Simulation summary

Calculations on Zn3(PO4)2 in C2/c with hybrid DFT (HSE06) yield a formation energy from the elements of -2.05 eV atom⁻¹. In experiments on Zn3(PO4)2 (phase not stated), the formation enthalpy is -2899.5 kJ/mol, or -2.3116 eV/atom (298 K). Calculations on cubic Ti6SnTe in Pm-3 with r2SCAN+rVV10 yield a formation energy from the elements of -0.39 eV atom⁻¹.